Computed values

crystal, symmetry, case, functional, mean outward shift of the defect site's first shell of neighbours [Å], largest shift of a host atom [Å]
Al3B2N5, #160, "neutral N vacancy defect (Vac_N) (site 5 of 5), 40-atom host supercell", r²SCAN, -0.022, 0.069